First-principles data

DFT-HSE06 predicts that KLiRbSb [F-43m] has a m<sub>e</sub>* of 0.11 m_e. DFT-PBEsol predicts that La<sub>2</sub>ScZn<sub>3</sub> [P4/mmm] has an elastic constant C<sub>33</sub> of 86.72 GPa, an elastic constant C<sub>44</sub> of 35.33 GPa, a ħω_p (directional average) of 3.905 eV, an in-plane Drude plasma frequency of 4.233 eV, an ω<sub>p</sub> ∥ c of 3.150 eV and an orientation-averaged ρλ product of 12.68 10⁻¹⁶ Ω m². DFT-PBEsol gives nickel metasilicate (NiSiO<sub>3</sub>) [R3c] a magnetic moment per atom of 0.40 μB per atom. DFT (LDA) gives Br<sub>2</sub>CaCd [R-3m] (remark: without LO-TO splitting) a highest-frequency Γ mode without LO–TO splitting of 260 cm^-1. SevenNet-l3i5 (machine-learned potential) gives TaVTi4Ga2 [I4/mmm] (-2% biaxial strain in the (001) plane) (remark: doubtful: it relaxed to a cell whose proportions differ from the given one's by over 8%) a mean atomic volume of 16.1 Å³/atom. DFT-PBEsol gives rocksalt cadmium(II) selenide (+2% equibiaxial strain in (001)) a lowest zone-center optical phonon frequency (negative if imaginary) of 66.04 cm^-1. MEAM (force field) predicts that B2 NiMn [Pm-3m] (+1.6% uniaxial strain along [110], other dimensions held) (remark: without LO-TO splitting) has a highest-frequency Γ mode without LO–TO splitting of 312 cm^-1. DFT-PBEsol gives manganese disilicide (MnSi<sub>2</sub>) [P6<sub>4</sub>22] a N(E) within ~0.2 eV of E<sub>F</sub> of 0.388 states/eV per atom, a spin polarisation near the Fermi level of 76.47 % and a maximum spin magnetic moment on a single atom of 1.063 μB. DFT-HSE06 predicts that N<sub>4</sub>NbRuTa<sub>2</sub> [Pmm2] has a N(E) within ~0.2 eV of E<sub>F</sub> of 0.224 states/eV per atom. DFT-r2SCAN predicts that Ca4MgZnO6 [C2/m] has an E<sub>f</sub> of -2.83 eV atom⁻¹. DFT-r2SCAN gives β-zirconium monosilicide (remark: without LO-TO splitting) a highest-frequency Γ mode without LO–TO splitting of 400 cm^-1. DFT-r2SCAN gives GeN<sub>2</sub>O<sub>8</sub>Sr [C2/m] a lowest zone-center optical phonon frequency (negative if imaginary) of 21.01 cm^-1, a direction-averaged optical dielectric constant of 3.303 and a static refractive index n(0) averaged over directions of 1.817. DFT-r2SCAN predicts that I<sub>2</sub>O<sub>2</sub>Pb<sub>2</sub>Sr [C2/m] has a direction-averaged optical dielectric constant of 4.827 and a static refractive index n(0) averaged over directions of 2.197. PET-OMat-S (machine-learned potential) predicts that As<sub>5</sub>Ga<sub>6</sub>InSb<sub>2</sub> [Imm2] has a K<sub>0</sub> of 52 GPa. PET-OMat-S (machine-learned potential) predicts that Co4Hf3V [Im-3m] has a polycrystalline transverse sound velocity of 2.318 km s⁻¹ and a Θ<sub>D</sub> (elastic) of 313.6 K. r²SCAN+rVV10 gives Ge<sub>2</sub>LaNbO<sub>6</sub> [R3] an E<sub>f</sub> of -2.35 eV atom⁻¹.